| Crystal | Space group | Theory | Result |
|---|---|---|---|
| W2SeTe3 | C2/m, monoclinic | rev-vdW-DF2 | energy relative to the Imm2 ordering with 36% unlike pairs -1.480 meV per atom |
| RbLaSn2S6 | P4/mmm, tetragonal | DFT-PBEsol | atomic volume 25 Å3/atom |
| TiSn4S10 | P-3m1 | MACE-MPA-0+D3(BJ) (machine-learned potential) | ΔEf -0.7 eV per atom |
| Na2SO | P31m | DFT-PBE | ΔEf -1.0 eV per atom |